Mg₂Li₂RbCsO₄ [Cm] by r²SCAN+D3(BJ)-ATM (remark: doubtful: it includes the strain energy of another functional's geometry) -> heat of formation -2.13 eV atom⁻¹